DFT results

r2SCAN+D3(BJ)-ATM run on orthorhombic CaZnHf2O6 (Imm2, #44) finished: electron band mass = 0.47 m_e